DFT results

CHCHC/Ir(211) | rev-vdW-DF2 (remark: this method missed its lab check) | formation energy (reference species: CH4(g), H2(g)): 2.10 eV